Q: What does r2SCAN+rVV10 give for a surface Zr atom (bonded to 6 O, and to O of the adsorbate; 1.8 Å below the adsorbate-free surface's top heavy atom; one of 2 alike) beside reacted HCOOH (split into CHO2 (on Zr) and H (on O)) on ZrO₂(1̄11) (monoclinic, hydroxylated, bridging OH at 4.5 nm⁻²) (coverage = 0.75/nm2) (remark: other products may be lower)?
A: The distance from Zr to its nearest bonded O neighbour is 2.06 Å, the longest Zr–O bond length is 2.21 Å and the zirconium–oxygen bond distance to the adsorbate is 2.29 Å.